Calculated properties

r2SCAN predicts that Cu$_4$Hf$_3$Nb (space group P4/mmm) (remark: doubtful) has a volume per atom of 16.2 Å3/atom. vdW-DF2 gives MoNb$_2$S$_2$Se$_4$ (space group P3m1) a volume per atom of 23.8 Å3/atom.